{"formula": "Ca2PtInN (calcium platinum indium nitride)", "sg": "P4/mmm", "xc": "DFT (r2SCAN)", "mean density of states in a window of roughly ±0.2 eV centred on EF [states/eV per atom]": 0.671}
{"formula": "Ge9C", "sg": "R3m", "case": "+1.6% uniaxial strain along [0001], other dimensions held", "xc": "hybrid DFT (HSE06)", "mean density of states in a window of roughly ±0.2 eV centred on EF [states/eV per atom]": 0.053, "energy difference ΔE with respect to the unstrained lattice [meV atom⁻¹]": 3.077, "uniaxial stress (tension positive) [GPa]": 2.916}
{"formula": "WC-type RuB", "xc": "optB88-vdW", "mean density of states in a window of roughly ±0.2 eV centred on EF [states/eV per atom]": 0.291, "avg. Fermi velocity vF [10⁵ m/s]": 6.370}
{"formula": "IrAl7 intermetallic", "sg": "Cmmm", "xc": "SG4", "mean density of states in a window of roughly ±0.2 eV centred on EF [states/eV per atom]": 0.327}